Task: estimate the HSE06+D3 result for AsS2 (space group #5).
Answer: volume 24.9 Å³/atom